Q: What does r2SCAN+SOC give for a tin-on-arsenic substitution (Sn_As) (site 2 of 2) in As3 Sc8 Se4 (C2/m) (1 in 6) (remark: doubtful: it includes the strain energy of another functional's geometry)?
A: The substitution energy is 2.32 eV.

Task: estimate the PBEsol result for a zinc-on-tin substitution (Zn_Sn) in Ir1 Sn1 (P3̄m1) (1 in 18) (remark: doubtful).
Answer: substitution energy 1.41 eV

Task: estimate the HSE06 result for Ga substituting for Pb (next to 1 S and 5 Te) in Pb6STe5 (P-1) (1 in 12) (remark: doubtful: it includes the strain energy of another functional's geometry).
Answer: substitution energy 0.87 eV

Q: What does r2SCAN give for N substituting for C in Zr3C2S (P63/mmc) (1 in 16)?
A: The substitution energy is -1.31 eV.